Calculated properties

Calculations on sodium lithium technetium oxide (NaLi$_2$TcO$_4$) (I-42m, No. 121) with r2SCAN yield a net magnetic moment μ of 0.00 μB/atom.

With r2SCAN, we obtain for manganese arsenide (Mn$_3$As$_7$) (Im-3m, No. 229) a net magnetic moment μ of 0.00 μB/atom.

Calculations on copper cadmium oxide (Cu$_2$CdO$_3$) (Pmmn, No. 59) with r2SCAN+U yield a net magnetic moment μ of 0.00 μB/atom.

With r2SCAN, we obtain for RbMg(CO$_3$)$_2$ (C2/c, No. 15) a net magnetic moment μ of 0.10 μB/atom.

Calculations on the W-Co-Ir compound W$_2$CoIr (P4/mmm, No. 123) with r2SCAN yield a net magnetic moment μ of 0.00 μB/atom.

With r2SCAN+rVV10, we obtain for Ag5InCl12 (P-1) a net magnetic moment μ of 0.22 μB/atom.

With r2SCAN, we obtain for the Ti-Ni-Al compound Ti$_6$NiAl$_2$ (P-62m, No. 189) a net magnetic moment μ of 0.00 μB/atom.

Calculations on ytterbium copper iron oxide (YbCu$_3$Fe$_4$O$_{12}$) (Im-3, No. 204) with r2SCAN+U yield a net magnetic moment μ of 0.00 μB/atom.